Compound & Case & Method & Remark & Residual outward E$_{trans}$ of escaped HfBr$_{3}$(OH) (est., E$_{recoil}$ = 3.584 eV) [eV] \\
\hline
amorphous HfO$_{2}$ slab, bare before 7.5 HBr per nm² were added & recoil ejection of HfBr3 from the surface, kick along the outward surface normal applied to HfBr$_{3}$ as a unit, 2 Hf-Br and 1 Hf-O surface bonds, Hf 1.29 Å beneath the topmost atom, 1.19 nm² supercell, T = 0 K & r²SCAN molecular dynamics & not checked against measurements; may be off, as the trajectory didn't conserve energy well; a learned potential made the glass & 0.46 \\